First-principles data

At the PBEsol level, CdV2Se4 in Fd-3m (on the lattice of CdCr2Se4) shows a mean NN distance of 2.538 angstrom and an average nearest-neighbor distance at the 6-coordinate V site of 2.534 angstrom.

According to r2SCAN, ordered AlP0.75Sb0.25 in Amm2 has a harmonic mean of the directional hole effective masses of 0.275 m_e.